Computed values

When Cr (Im-3m) is measured, the bulk modulus is 160 GPa (bcc).
Task: estimate the DFT (PBE) result for chromium metal in Im-3m (remark: doubtful).
Answer: bulk modulus 259 GPa

Task: estimate the vdW-DF-cx result for Mg2PBr in R3m.
Answer: bulk modulus 29 GPa